Computed values

Compound	System	Method	Remark	Result
AlN:Pb (P63mc, [Pb] = 1.3×10²¹ cm⁻³, 2.78% of Al sites)	periodically repeated neutral dopants, lattice constants fixed at the undoped r2SCAN values, no SOC	LAK on r2SCAN geometries	not checked against measurements	computed mean energy of the majority-spin impurity band in the gap (above the valence band edge) 2.73 eV; computed bottom of the majority-spin impurity band in the gap (above the valence band edge) 2.56 eV; computed top of the majority-spin impurity band in the gap (above the valence band edge) 2.81 eV; filling of the majority-spin impurity band in the gap 100 %; share on Pb of the majority-spin impurity band in the gap 35 %; share on Pb's neighbors of the majority-spin impurity band in the gap 54 %
3C-SiC:Mn (F-43m, [Mn] = 1.5×10²¹ cm⁻³, 3.12% of Si sites)	periodically doped with neutral impurities, r2SCAN cell parameters from before doping, excluding SOC	LAK on r2SCAN geometries	not checked against measurements	computed mean energy of the majority-spin impurity band in the gap (above the valence band edge) 1.59 eV; computed bottom of the majority-spin impurity band in the gap (above the valence band edge) 1.39 eV; computed top of the majority-spin impurity band in the gap (above the valence band edge) 1.73 eV; filling of the majority-spin impurity band in the gap 33 %; share on Mn of the majority-spin impurity band in the gap 48 %; share on Mn's neighbors of the majority-spin impurity band in the gap 26 %